r2SCAN + Boltzmann transport gives W2CoB2 in Immm (remark: this method missed its lab check) an electron mean free path λ along a at 295 K, from the ρλ product and the phonon-limited resistivity of 5.76 nm, an electron mean free path λ along b at 295 K, from the ρλ product and the phonon-limited resistivity of 6.16 nm, a phonon-limited electron mean free path at 295 K along the c axis, calculated as ρλ divided by the phonon-limited resistivity of 5.94 nm, an electron mean free path along [100], weighted by contribution to the current, at 295 K of 6.06 nm, a current-weighted electron mean free path along the b axis at 295 K of 6.67 nm and a current-weighted average electronic mean free path in the c direction at 295 K of 6.36 nm.